* gaseous MoCp2(OMe)2, name: bis(cyclopentadienyl)dimethoxomolybdenum: PBE0-D3(BJ)//ωB97X-D3(BJ) singlet–triplet electronic energy gap (E_T − E_S) 0.46 eV
* gaseous AsFBr⁻, singlet, anion of: bromofluoroarsenic: r²SCAN-D4//ωB97X-D3(BJ) (remark: a ground state's spin is unsure) singlet–triplet electronic energy gap (E_T − E_S) -0.04 eV
* gaseous Ni(acac)2, name: bis(acetylacetonato)nickel: r²SCAN-D4//ωB97X-D3(BJ) (remark: a ground state's spin is unsure) singlet–triplet electronic energy gap (E_T − E_S) 0.21 eV
* gaseous WCp(CO)2⁺, singlet, cation of: dicarbonyl(cyclopentadienyl)tungsten: r²SCAN-D4//ωB97X-D3(BJ) (remark: a ground state's spin is unsure) singlet–triplet electronic energy gap (E_T − E_S) 0.02 eV, singlet → quintet electronic energy change ΔE 0.45 eV